Calculations on a single Cu adatom at a close-packed step, with Ta in every second site of its edge, of Cu(100) with transition-state theory on RPBE with PBEsol's prefactor (remark: the same calculation in r2SCAN+rVV10 missed its lab check on barriers; the added element's arrangement is assumed; the prefactor is assumed, and may be tenfold off) yield a step-edge exchange rate per path for adatom descent at 25 °C of 1.4e+10 s⁻¹, a step-edge exchange rate per path for adatom descent at 100 °C of 4.2e+10 s⁻¹ and a step-edge exchange rate per path for adatom descent at 250 °C of 1.5e+11 s⁻¹.